Computed values

DFT (r2SCAN) run on Ta3V2Ir5Ge5 (I-4m2) finished: magnetization M = 0.00 μB per atom
DFT (r2SCAN) run on tetragonal PdHgTl2 (P4_2/mnm, tetragonal) finished: magnetization M = 0.00 μB per atom
DFT (r2SCAN) run on CuHgZnGaSeS3 (P1) finished: magnetization M = 0.00 μB per atom
DFT (r2SCAN) run on PdP3 (Im-3) finished: magnetization M = 0.00 μB per atom
DFT (r2SCAN) run on tetragonal ordered Ge0.9Si0.1 (I-4, tetragonal) finished: magnetization M = 0.00 μB per atom
HSEsol run on AgAu4I3Br2 (C2221) finished: magnetization M = 0.00 μB per atom
optB86b-vdW run on orthorhombic HgZn2Al2 (Immm, orthorhombic) finished: magnetization M = 0.00 μB per atom
HSEsol run on monoclinic Sc2Si4O11 (C2/c, monoclinic) finished: magnetization M = 0.00 μB per atom
DFT (r2SCAN) run on LiHg2AlPo4 (I-4) finished: magnetization M = 0.00 μB per atom
DFT (r2SCAN) run on rhombohedral Mg3Pb2 (R-3c, rhombohedral) finished: magnetization M = 0.00 μB per atom
DFT (r2SCAN) run on trigonal Y3GeS2 (P3_112, trigonal) finished: magnetization M = 0.00 μB per atom
DFT (r2SCAN) run on tetragonal Pb8Bi (I4/mmm, tetragonal) finished: magnetization M = 0.00 μB per atom